{"compound": "AlGaNP(1 1 0) slab", "space_group": "Pmc21", "system": "t_film = 9.1 Å", "method": "PBEsol", "ionization potential (IP) [eV]": 5.33}
{"compound": "Zn4SSe2Te(11-20) slab", "space_group": "R3m", "system": "t_film = 4.0 Å", "method": "rev-vdW-DF2", "ionization potential (IP) [eV]": 5.87}
{"compound": "BiBaS2F(1 0 0) slab", "space_group": "P4/nmm", "system": "t_film = 10.3 Å", "method": "r2SCAN", "ionization potential (IP) [eV]": 4.50}
{"compound": "Ag2MgGeTe4(1 0 0) slab", "space_group": "I-42m", "system": "t_film = 9.5 Å", "method": "HSE06", "ionization potential (IP) [eV]": 5.66}
{"compound": "alpha-vanadia(1 0 0) slab", "system": "t_film = 3.5 Å", "method": "r2SCAN", "ionization potential (IP) [eV]": 8.03}
{"compound": "TaHfScO6(1 0 0) slab", "space_group": "P42nm", "system": "t_film = 7.2 Å", "method": "r2SCAN+D3(BJ)-ATM", "ionization potential (IP) [eV]": 7.94}
{"compound": "BaPb4Se5", "space_group": "Immm", "system": "(010) surface, 12.4 Å film", "method": "HSE06", "ionization potential (IP) [eV]": 4.55}
{"compound": "MgCa2O3(11-20) slab", "space_group": "P-3m1", "system": "t_film = 9.7 Å", "method": "LDA", "ionization potential (IP) [eV]": 3.81}